Relaxed structures from a DFT study of these cases:
- an O vacancy with added N near the interface of monoclinic HfO2(001) on amorphous SiO2
- an O vacancy near the interface of monoclinic HfO2(001) on amorphous SiO2

They can include metastable forms and reference structures, such as a clean host or a free molecule. Learned potentials proposed many of the starting structures, and made any amorphous part.

A periodic cell (Hf50NO177Si39, charge +3), relaxed in r2SCAN:
267
Lattice="11.4649 0 0 0.1224 11.5557 0 0 0 26.6217" pbc="T T T"
O 0.525 4.099 0.039
O 10.476 1.858 0.085
O 2.887 8.665 0.085
O 7.932 8.865 0.105
O 3.439 11.336 0.12
O 1.203 6.75 0.216
O 6.101 4.182 0.295
O 2.766 2.31 0.51
O 9.629 5.313 0.539
O 0.59 9.318 0.505
O 7.449 0.282 0.593
Hf 5.683 11.415 0.61
O 5.489 7.026 0.727
Hf 3.575 6.798 0.867
Hf 9.99 9.035 0.942
Hf 0.763 2.255 1.196
Hf 7.72 4.529 1.211
Hf 9.116 0.815 1.368
Hf 4.68 3.209 1.356
Hf 0.12 5.606 1.556
Hf 2.388 10.106 1.55
O 3.571 4.942 1.749
Hf 6.807 8.045 1.664
O 1.171 0.327 1.785
O 8.274 2.721 1.802
O 5.805 9.771 1.891
O 10.624 7.383 2.011
O 5.44 1.478 2.37
O 10.109 10.721 2.399
O 0.887 3.797 2.531
O 7.726 6.199 2.462
O 3.261 8.363 2.586
O 10.791 1.775 2.731
O 8.595 8.701 2.726
O 6.268 4.061 2.815
O 1.602 6.29 2.881
O 3.794 10.97 2.859
O 3.501 2.878 3.215
O 10.295 5.137 3.231
O 8.106 0.578 3.261
O 1.209 9.749 3.291
O 5.86 7.615 3.489
Hf 0.186 0.021 3.631
Hf 7.111 2.313 3.636
Hf 2.595 4.65 3.672
Hf 9.483 6.99 3.68
Hf 4.804 9.371 3.758
Hf 3.943 1.093 4.008
Hf 10.834 3.38 4.118
Hf 6.295 5.724 4.137
Hf 1.747 7.956 4.128
Hf 8.647 10.336 4.064
O 1.9 0.824 4.418
O 8.826 3.038 4.519
O 4.292 5.433 4.483
O 6.626 10.066 4.476
O 11.201 7.582 4.601
O 5.837 1.344 5.047
O 1.268 3.667 5.095
O 8.196 5.946 5.118
O 10.511 10.57 5.061
O 3.616 8.286 5.202
O 11.104 1.491 5.343
O 6.566 3.83 5.379
O 8.92 8.411 5.39
O 2.037 6.114 5.466
O 4.36 10.737 5.453
O 3.554 2.099 5.881
O 8.244 11.364 5.908
O 10.467 4.414 5.96
O 5.936 6.657 6.046
O 1.342 9 5.982
Hf 1.556 1.78 6.249
Hf 8.46 4.054 6.313
Hf 10.824 8.659 6.334
Hf 6.276 11.011 6.282
Hf 3.91 6.4 6.354
Hf 9.862 0.448 6.689
Hf 5.274 2.808 6.658
Hf 7.711 7.335 6.737
Hf 0.727 5.103 6.767
Hf 3.071 9.686 6.784
O 4.316 4.594 7.14
O 6.718 9.159 7.123
O 2.09 11.466 7.051
O 8.925 2.247 7.189
O 11.29 6.919 7.298
O 6.139 1.1 7.688
O 1.598 3.407 7.71
O 10.814 10.314 7.678
O 8.571 5.667 7.769
O 3.969 7.96 7.849
O 0.03 1.326 7.941
O 6.985 3.634 7.984
O 2.397 5.973 8.134
O 9.277 8.225 8.096
O 4.741 10.521 8.144
O 4.19 2.518 8.45
O 8.691 0.054 8.536
O 11.091 4.75 8.613
O 1.998 9.347 8.642
O 6.649 7.01 8.661
Hf 5.702 8.743 8.834
Hf 7.822 1.867 8.92
Hf 1.025 11.181 8.857
Hf 3.276 4.263 8.96
Hf 10.208 6.546 9.084
Hf 4.629 0.758 9.242
Hf 0.034 2.93 9.311
Hf 7.138 5.167 9.375
Hf 9.356 9.868 9.369
Hf 2.466 7.582 9.504
O 2.596 0.48 9.607
O 5.098 4.955 9.798
O 9.542 2.432 9.879
O 7.16 9.611 9.914
O 0.557 7.052 10.042
O 11.228 10.196 10.198
O 1.886 3.258 10.293
O 6.406 0.778 10.412
O 8.942 5.358 10.399
O 0.391 1.095 10.556
O 7.218 3.272 10.561
O 4.5 7.923 10.583
O 2.884 5.625 10.775
O 9.717 7.911 10.769
O 4.194 1.981 10.941
N 4.319 10.772 10.941
O 11.122 3.916 11.21
O 9.018 10.982 11.158
O 2.116 8.793 11.331
Hf 2.261 1.507 11.418
O 6.77 6.162 11.502
Hf 9.085 3.594 11.591
Hf 4.844 5.848 11.567
Hf 0.101 8.168 11.831
Hf 7.229 10.415 11.783
O 3.486 11.125 11.794
Hf 10.803 11.536 11.861
Hf 5.958 2.122 11.966
Hf 1.32 4.673 11.981
Hf 3.847 9.04 12.208
Hf 8.48 6.972 12.425
O 7.779 8.775 12.538
O 4.893 4.017 12.637
O 11.05 9.812 12.72
O 9.677 1.632 12.838
O 2.429 3.047 12.812
O 1.506 6.752 12.754
O 1.066 0.466 12.96
O 7.266 0.566 12.986
O 7.554 2.978 13.069
O 9.243 4.899 13.122
O 4.05 7.248 13.148
O 5.506 10.178 13.1
O 10.529 6.954 13.173
O 4.721 1.115 13.302
Si 8.281 1.654 13.704
Si 3.66 3.681 13.683
O 0.326 4.619 13.653
Si 2.669 6.67 13.867
O 2.994 5.119 13.986
Si 10.491 5.477 14.014
O 1.795 9.709 14.199
Si 5.251 11.397 14.232
O 8.236 6.928 14.405
Si 1.074 11.229 14.381
O 4.056 2.984 15.03
O 11.015 11.083 14.953
O 4.083 10.688 15.082
O 8.26 1.625 15.317
O 2.355 7.381 15.257
O 6.157 0.236 15.389
O 1.805 0.405 15.547
O 9.035 9.243 15.471
O 10.39 5.353 15.608
Si 1.657 8.796 15.601
Si 8.36 7.764 15.772
O 11.552 8.69 15.868
Si 10.435 9.887 15.942
Si 6.945 1.324 16.291
Si 3.076 11.066 16.295
O 6.876 7.9 16.354
O 6.097 2.693 16.535
Si 4.652 3.432 16.484
O 4.681 5.049 16.54
O 2.42 9.639 16.746
O 9.213 7.078 16.991
Si 10.341 5.925 17.136
O 10.348 10.481 17.415
O 3.618 0.314 17.494
O 0.309 6.567 17.536
O 4.658 7.593 17.527
O 3.568 2.932 17.552
O 7.263 0.678 17.721
Si 6.14 8.256 17.738
Si 4.29 6.029 17.802
O 6.301 9.848 17.877
O 2.734 5.907 18.148
O 10.056 4.796 18.289
Si 3.173 1.613 18.39
O 1.594 1.518 18.671
Si 7.081 10.98 18.738
Si 1.329 6.362 18.784
O 5.208 5.474 19.01
Si 10.147 10.573 19.022
O 6.73 7.601 19.105
O 8.544 10.553 19.309
O 10.762 0.363 19.51
O 1.506 7.728 19.607
O 4.084 1.646 19.697
Si 10.795 4.4 19.721
Si 0.459 1.434 19.844
O 0.722 5.228 19.756
O 10.882 9.33 19.757
O 11.158 2.845 19.885
Si 6.234 6.307 19.944
O 6.036 11.289 19.924
O 7.495 5.396 20.32
Si 0.833 8.92 20.447
O 1.894 10.154 20.446
Si 4.914 0.717 20.724
O 9.889 4.789 21.005
O 1.257 1.021 21.216
O 5.427 6.698 21.306
O 5.945 1.647 21.532
Si 8.404 4.973 21.588
Si 2.259 11.247 21.604
O 3.87 11.529 21.605
O 5.25 4.114 21.942
O 0.578 8.504 22.001
O 7.797 3.575 22.198
Si 6.301 2.958 22.378
Si 5.039 5.636 22.463
O 8.348 6.172 22.708
O 3.552 5.774 23.028
O 1.743 10.61 23.029
Si 0.764 9.332 23.379
O 5.999 5.831 23.757
O 6.067 2.464 23.916
O 10.792 9.803 23.941
Si 7.393 6.581 23.967
O 7.122 8.146 24.247
O 10.13 0.701 24.309
O 11.255 2.988 24.396
O 1.696 4.729 24.35
Si 3.225 5.177 24.501
O 8.287 10.405 24.481
O 3.522 1.415 24.587
O 1.337 8.394 24.577
O 10.681 5.497 24.755
Si 9.817 10.762 24.774
Si 4.796 2.428 24.882
O 4.117 3.882 24.926
Si 0.326 4.371 25.042
Si 11.086 1.618 25.182
O 8.104 6.005 25.326
Si 7.279 9.403 25.262
O 3.483 6.244 25.642
O 1.113 1.074 25.689
O 5.941 10.19 25.689
Si 9.655 6.207 25.77
Si 2.748 1.095 25.975
O 10.121 7.715 26.013
Si 1.388 8.23 26.173
O 5.198 1.834 26.368
O 9.973 10.777 26.406

A periodic cell (Hf50NO177Si39, charge +1), relaxed in r2SCAN:
267
Lattice="11.4649 0 0 0.1224 11.5557 0 0 0 26.6217" pbc="T T T"
O 0.515 4.093 0.045
O 10.473 1.849 0.092
O 2.868 8.659 0.079
O 7.923 8.86 0.116
O 3.431 11.332 0.095
O 1.173 6.742 0.208
O 6.113 4.181 0.298
O 2.759 2.306 0.509
O 9.625 5.306 0.539
O 0.573 9.314 0.504
O 7.435 0.27 0.614
O 5.462 7.027 0.734
Hf 5.662 11.419 0.67
Hf 3.551 6.797 0.913
Hf 9.979 9.029 0.966
Hf 0.759 2.245 1.21
Hf 7.727 4.511 1.229
Hf 9.106 0.804 1.388
Hf 4.692 3.209 1.376
Hf 2.383 10.106 1.544
Hf 0.115 5.596 1.575
O 3.579 4.927 1.747
Hf 6.807 8.012 1.678
O 1.163 0.319 1.769
O 8.278 2.705 1.802
O 5.828 9.747 1.891
O 10.615 7.369 2.005
O 5.446 1.463 2.362
O 10.107 10.705 2.394
O 0.891 3.783 2.539
O 7.726 6.18 2.466
O 3.264 8.358 2.564
O 10.789 1.764 2.732
O 8.596 8.682 2.731
O 6.268 4.041 2.818
O 3.824 10.973 2.792
O 1.629 6.281 2.853
O 3.52 2.873 3.224
O 10.307 5.13 3.236
O 8.117 0.571 3.28
O 1.226 9.747 3.283
O 5.858 7.592 3.491
Hf 0.188 0.015 3.642
Hf 7.119 2.309 3.67
Hf 2.594 4.633 3.693
Hf 9.48 6.981 3.706
Hf 4.806 9.36 3.746
Hf 3.949 1.071 4.014
Hf 10.838 3.367 4.143
Hf 1.746 7.943 4.13
Hf 8.644 10.319 4.085
Hf 6.297 5.704 4.164
O 1.909 0.818 4.392
O 8.832 3.051 4.505
O 4.296 5.408 4.48
O 6.628 10.038 4.463
O 11.203 7.574 4.579
O 5.843 1.325 5.031
O 10.521 10.559 5.04
O 1.282 3.649 5.104
O 8.201 5.939 5.121
O 3.623 8.264 5.171
O 11.12 1.477 5.331
O 6.58 3.803 5.379
O 2.038 6.088 5.445
O 8.926 8.395 5.394
O 4.347 10.733 5.371
O 3.567 2.061 5.891
O 8.253 11.309 5.928
O 10.477 4.398 5.967
O 1.342 8.957 5.955
O 5.937 6.615 6.056
Hf 1.566 1.751 6.268
Hf 8.461 4.061 6.338
Hf 6.26 10.969 6.29
Hf 3.905 6.366 6.371
Hf 10.825 8.637 6.352
Hf 9.881 0.422 6.694
Hf 5.291 2.767 6.688
Hf 0.743 5.075 6.795
Hf 7.694 7.343 6.776
Hf 3.076 9.668 6.75
O 2.067 11.427 6.993
O 8.949 2.241 7.13
O 4.343 4.56 7.143
O 6.698 9.121 7.112
O 11.28 6.878 7.268
O 10.851 10.293 7.632
O 6.193 1.065 7.65
O 1.625 3.368 7.72
O 8.561 5.666 7.783
O 3.963 7.947 7.795
O 0.059 1.31 7.936
O 7 3.641 7.991
O 4.773 10.514 7.968
O 2.419 5.928 8.094
O 9.29 8.214 8.097
O 8.78 0.074 8.534
O 4.256 2.467 8.48
O 11.125 4.718 8.639
O 2.009 9.319 8.58
O 6.635 7.038 8.69
Hf 1.038 11.135 8.847
Hf 7.892 1.891 8.9
Hf 5.632 8.766 8.891
Hf 3.316 4.206 8.978
Hf 10.209 6.529 9.087
Hf 4.723 0.642 9.25
Hf 0.13 2.894 9.36
Hf 7.093 5.195 9.432
Hf 9.282 9.861 9.406
O 2.665 0.415 9.513
Hf 2.474 7.552 9.474
O 7.164 9.661 9.809
O 9.617 2.426 9.875
O 5.089 4.889 9.869
O 0.532 7.093 9.962
O 11.184 10.168 10.159
O 6.62 0.864 10.266
O 2.001 3.141 10.316
O 8.954 5.372 10.414
O 0.449 0.996 10.542
O 7.316 3.318 10.537
O 4.45 7.811 10.475
O 2.854 5.57 10.714
O 9.682 7.88 10.792
N 4.806 10.622 10.855
O 4.326 1.85 10.954
O 2.107 8.781 11.236
O 8.948 10.88 11.223
O 11.237 3.858 11.259
Hf 2.375 1.25 11.383
Hf 9.204 3.63 11.579
O 6.713 6.058 11.551
Hf 4.742 5.751 11.717
Hf 6.146 2.166 11.799
Hf 0.114 8.119 11.796
Hf 6.991 10.451 11.751
O 3.688 11.123 11.775
Hf 10.774 11.468 11.825
Hf 3.874 9.138 12.013
Hf 1.533 4.524 12.073
O 7.45 8.677 12.35
Hf 8.403 6.986 12.403
O 5.058 3.833 12.584
O 1.507 6.759 12.674
O 11.091 9.765 12.689
O 2.545 2.808 12.83
O 7.213 0.631 12.947
O 9.716 1.548 12.857
O 1.04 0.402 12.974
O 7.681 3.005 13.019
O 9.329 4.913 13.112
O 4.09 7.406 13.107
O 10.514 7.006 13.227
O 5.536 10.345 13.314
O 3.229 5.156 13.412
O 4.792 1.525 13.516
Si 3.979 3.052 13.574
Si 8.307 1.651 13.673
O 0.432 4.667 13.69
Si 2.737 6.672 13.721
Si 10.569 5.508 13.989
O 1.786 9.691 14.201
Si 5.087 0.033 14.29
O 8.122 6.927 14.386
Si 0.976 11.158 14.372
O 10.892 10.977 14.888
O 3.874 3.269 15.129
O 3.896 11.117 15.05
O 2.367 7.297 15.168
O 8.242 1.665 15.295
O 6.116 0.322 15.478
O 9.039 9.134 15.506
O 10.399 5.336 15.588
Si 1.717 8.738 15.556
O 1.506 0.323 15.686
Si 8.294 7.695 15.779
O 0.151 8.668 15.917
Si 10.434 9.803 15.937
Si 6.934 1.44 16.287
Si 2.927 11.135 16.325
O 6.836 7.898 16.415
O 6.09 2.826 16.463
Si 4.642 3.576 16.508
O 4.725 5.185 16.634
O 2.538 9.581 16.679
O 9.116 6.96 16.997
Si 10.298 5.865 17.116
O 10.328 10.43 17.406
O 3.43 0.361 17.568
O 3.638 3.016 17.629
O 0.231 6.555 17.56
O 4.621 7.717 17.617
O 7.234 0.828 17.75
Si 6.124 8.344 17.779
Si 4.256 6.149 17.863
O 6.337 9.937 17.857
O 2.69 5.986 18.145
O 10.038 4.729 18.279
Si 3.134 1.716 18.426
O 1.555 1.759 18.722
Si 7.078 11.09 18.724
Si 1.268 6.368 18.785
Si 10.139 10.612 18.998
O 5.119 5.611 19.12
O 6.689 7.721 19.178
O 8.54 10.671 19.303
O 10.801 0.395 19.433
O 1.413 7.728 19.625
O 4.03 1.685 19.745
Si 10.753 4.405 19.736
O 0.703 5.198 19.746
O 10.829 9.384 19.802
Si 0.433 1.492 19.869
O 6.019 11.353 19.915
O 11.055 2.852 20.021
Si 6.194 6.422 20.01
O 7.45 5.48 20.333
Si 0.779 8.936 20.464
O 1.871 10.146 20.454
Si 4.884 0.749 20.736
O 9.848 4.882 20.994
O 1.237 1.015 21.216
O 5.434 6.785 21.406
O 5.904 1.685 21.555
Si 8.366 5.034 21.588
Si 2.24 11.243 21.606
O 3.854 11.523 21.606
O 5.232 4.169 21.952
O 0.541 8.512 22.016
O 7.77 3.618 22.175
Si 6.275 3.004 22.386
Si 5.024 5.679 22.514
O 8.311 6.212 22.726
O 1.726 10.609 23.031
O 3.533 5.805 23.063
Si 0.74 9.337 23.394
O 5.985 5.83 23.811
O 6.061 2.51 23.925
O 10.77 9.816 23.946
Si 7.37 6.604 24.003
O 10.11 0.705 24.319
O 7.083 8.165 24.272
O 11.235 2.988 24.403
O 1.68 4.722 24.354
Si 3.202 5.189 24.533
O 8.266 10.408 24.492
O 3.522 1.434 24.584
O 1.316 8.394 24.579
O 10.668 5.495 24.757
Si 9.795 10.767 24.792
Si 4.793 2.446 24.9
O 4.105 3.896 24.935
Si 0.311 4.369 25.055
Si 11.076 1.616 25.192
O 8.1 6.021 25.34
Si 7.255 9.42 25.294
O 1.109 1.071 25.667
O 3.451 6.251 25.671
O 5.924 10.209 25.715
Si 9.653 6.213 25.782
Si 2.743 1.099 25.97
O 10.114 7.723 26.007
Si 1.368 8.222 26.18
O 5.195 1.841 26.374
O 9.96 10.774 26.414

A periodic cell (Hf50NO177Si39, charge +1), relaxed in r2SCAN:
267
Lattice="11.4649 0 0 0.1224 11.5557 0 0 0 26.6217" pbc="T T T"
O 0.514 4.09 0.05
O 10.475 1.843 0.096
O 2.87 8.658 0.081
O 7.923 8.853 0.114
O 3.434 11.33 0.101
O 1.178 6.74 0.209
O 6.12 4.18 0.302
O 2.762 2.305 0.515
O 9.62 5.307 0.53
O 0.576 9.311 0.508
O 7.44 0.263 0.619
O 5.464 7.025 0.739
Hf 5.666 11.413 0.669
Hf 3.553 6.795 0.909
Hf 9.981 9.026 0.965
Hf 0.762 2.241 1.214
Hf 7.733 4.509 1.235
Hf 9.109 0.801 1.394
Hf 4.697 3.208 1.38
Hf 0.116 5.595 1.576
Hf 2.384 10.102 1.55
O 3.579 4.926 1.746
Hf 6.808 8.012 1.681
O 1.165 0.316 1.775
O 8.281 2.702 1.809
O 5.825 9.745 1.893
O 10.616 7.367 2.006
O 5.449 1.461 2.369
O 10.109 10.703 2.399
O 0.893 3.782 2.54
O 7.726 6.18 2.466
O 3.264 8.354 2.572
O 10.792 1.761 2.737
O 8.597 8.683 2.732
O 6.27 4.039 2.822
O 3.822 10.97 2.799
O 1.624 6.28 2.86
O 3.523 2.873 3.227
O 10.303 5.126 3.231
O 8.12 0.57 3.285
O 1.226 9.745 3.291
O 5.866 7.596 3.499
Hf 0.186 0.012 3.65
Hf 7.119 2.306 3.673
Hf 2.598 4.635 3.695
Hf 9.482 6.981 3.707
Hf 4.808 9.36 3.753
Hf 3.948 1.069 4.017
Hf 10.843 3.366 4.143
Hf 1.748 7.942 4.14
Hf 8.645 10.318 4.094
Hf 6.298 5.703 4.166
O 1.908 0.815 4.397
O 8.837 3.04 4.511
O 4.296 5.419 4.478
O 6.627 10.049 4.464
O 11.203 7.576 4.586
O 5.845 1.323 5.043
O 1.286 3.651 5.101
O 8.202 5.942 5.119
O 10.521 10.561 5.055
O 3.626 8.267 5.184
O 11.119 1.48 5.341
O 6.582 3.801 5.378
O 8.927 8.401 5.391
O 4.344 10.734 5.377
O 2.042 6.095 5.454
O 3.566 2.053 5.889
O 8.25 11.314 5.937
O 10.48 4.404 5.96
O 1.344 8.967 5.967
O 5.938 6.605 6.064
Hf 1.567 1.75 6.272
Hf 8.467 4.048 6.335
Hf 6.256 10.983 6.295
Hf 3.908 6.368 6.382
Hf 10.825 8.647 6.357
Hf 9.87 0.434 6.715
Hf 5.287 2.769 6.689
Hf 0.746 5.076 6.792
Hf 7.699 7.343 6.769
Hf 3.08 9.672 6.763
O 2.072 11.432 7.014
O 4.313 4.546 7.12
O 6.689 9.122 7.092
O 8.951 2.249 7.163
O 11.299 6.889 7.272
O 6.19 1.067 7.681
O 1.622 3.368 7.711
O 10.84 10.297 7.662
O 8.572 5.661 7.769
O 3.967 7.952 7.816
O 0.055 1.306 7.945
O 6.998 3.632 7.983
O 4.773 10.531 7.973
O 2.424 5.929 8.121
O 9.296 8.215 8.087
O 4.244 2.469 8.467
O 8.771 0.089 8.55
O 11.123 4.721 8.618
O 2.015 9.326 8.607
O 6.666 7.055 8.684
Hf 7.852 1.892 8.946
Hf 5.66 8.784 8.874
Hf 1.052 11.153 8.873
Hf 3.299 4.193 8.982
Hf 10.225 6.534 9.081
Hf 4.713 0.658 9.274
Hf 0.09 2.891 9.348
Hf 7.145 5.185 9.393
Hf 9.312 9.87 9.4
O 2.658 0.451 9.541
Hf 2.481 7.566 9.495
O 5.102 4.945 9.774
O 7.175 9.71 9.773
O 9.585 2.417 9.896
O 0.554 7.069 9.988
O 11.223 10.162 10.189
O 1.936 3.176 10.302
O 6.566 0.903 10.356
O 8.984 5.379 10.387
O 4.507 7.806 10.501
O 0.446 1.016 10.561
O 7.281 3.348 10.562
O 2.875 5.558 10.765
O 9.713 7.913 10.767
N 4.776 10.615 10.848
O 4.264 1.949 10.93
O 11.161 3.899 11.212
O 8.972 10.892 11.2
O 2.15 8.739 11.283
Hf 2.387 1.302 11.424
Hf 4.834 5.871 11.545
O 6.781 6.082 11.47
Hf 9.12 3.607 11.594
Hf 6.999 10.48 11.729
Hf 0.132 8.159 11.796
O 3.651 11.101 11.763
Hf 10.775 11.491 11.841
Hf 5.996 2.156 11.96
Hf 1.385 4.577 12.004
Hf 3.94 9.143 12.072
O 7.466 8.683 12.263
Hf 8.445 7.018 12.357
O 4.936 4.011 12.629
O 1.489 6.723 12.7
O 11.076 9.784 12.716
O 9.712 1.611 12.84
O 2.481 2.949 12.808
O 1.05 0.457 12.986
O 7.299 0.545 12.979
O 7.615 2.971 13.062
O 9.232 4.941 13.102
O 4.055 7.282 13.086
O 10.517 6.992 13.172
O 5.545 10.17 13.312
O 4.87 1.252 13.393
Si 3.694 3.648 13.646
O 0.317 4.616 13.647
Si 8.308 1.627 13.687
O 2.996 5.113 13.845
Si 2.685 6.692 13.777
Si 10.497 5.507 13.97
O 1.775 9.748 14.227
Si 5.257 11.461 14.278
O 8.176 7.017 14.351
Si 1.022 11.239 14.399
O 10.941 11.073 14.929
O 4.01 3.06 15.068
O 3.994 10.929 15.113
O 2.341 7.379 15.188
O 8.268 1.634 15.311
O 6.172 0.222 15.47
O 9.014 9.249 15.495
O 10.369 5.372 15.574
Si 1.667 8.799 15.579
O 1.638 0.401 15.661
Si 8.317 7.778 15.748
O 0.094 8.706 15.894
Si 10.423 9.884 15.938
Si 6.957 1.354 16.288
Si 2.988 11.116 16.337
O 6.847 7.913 16.373
O 6.111 2.735 16.521
Si 4.665 3.474 16.488
O 4.698 5.094 16.567
O 2.45 9.618 16.738
O 9.159 7.06 16.967
Si 10.303 5.925 17.097
O 10.33 10.483 17.419
O 0.258 6.579 17.53
O 3.498 0.325 17.587
O 3.606 2.967 17.584
O 4.634 7.641 17.555
Si 6.122 8.296 17.749
O 7.272 0.747 17.75
Si 4.262 6.074 17.806
O 6.31 9.886 17.89
O 2.698 5.946 18.119
O 10.029 4.792 18.263
Si 3.146 1.677 18.425
O 1.564 1.677 18.714
Si 7.077 11.035 18.738
Si 1.289 6.375 18.761
Si 10.134 10.602 19.017
O 5.139 5.527 19.05
O 6.692 7.642 19.131
O 8.535 10.603 19.328
O 10.769 0.389 19.489
O 1.458 7.732 19.606
O 4.048 1.698 19.742
Si 10.754 4.423 19.706
O 0.699 5.223 19.728
O 10.854 9.363 19.779
Si 0.429 1.482 19.864
O 6.019 11.338 19.921
O 11.077 2.866 19.951
Si 6.187 6.35 19.963
O 7.442 5.42 20.318
Si 0.806 8.932 20.449
O 1.877 10.16 20.448
Si 4.891 0.748 20.735
O 9.851 4.861 20.979
O 1.231 1.029 21.223
O 5.403 6.731 21.342
O 5.923 1.667 21.559
Si 8.37 5.014 21.577
Si 2.238 11.255 21.605
O 3.851 11.537 21.605
O 5.233 4.139 21.958
O 0.565 8.508 22.003
O 7.781 3.606 22.191
Si 6.287 2.985 22.394
Si 5.019 5.658 22.491
O 8.314 6.213 22.693
O 1.725 10.614 23.028
O 3.534 5.787 23.056
Si 0.747 9.335 23.385
O 5.989 5.844 23.776
O 6.072 2.491 23.933
O 10.771 9.807 23.932
Si 7.378 6.608 23.975
O 10.121 0.698 24.32
O 7.092 8.167 24.258
O 11.233 2.986 24.409
O 1.693 4.702 24.363
Si 3.213 5.181 24.532
O 8.272 10.408 24.493
O 3.526 1.433 24.591
O 1.32 8.398 24.579
O 10.684 5.499 24.756
Si 9.803 10.759 24.788
Si 4.802 2.439 24.905
O 4.124 3.895 24.938
Si 0.317 4.365 25.059
Si 11.079 1.613 25.196
O 8.111 6.02 25.307
Si 7.26 9.416 25.29
O 1.113 1.072 25.673
O 3.458 6.249 25.666
O 5.929 10.206 25.713
Si 9.656 6.213 25.772
Si 2.747 1.098 25.977
O 10.117 7.722 26.005
Si 1.371 8.222 26.179
O 5.201 1.838 26.382
O 9.967 10.766 26.411
